Computed values

Q: What does DFT (r2SCAN) give for YAG (Y3Al5O12) (Ia-3d, #230)?
A: The net spin moment is 0.00 Bohr magnetons per atom.

Task: estimate the DFT (r2SCAN) result for Mo3ZnSi5 (P3221, #154).
Answer: net spin moment 0.00 Bohr magnetons per atom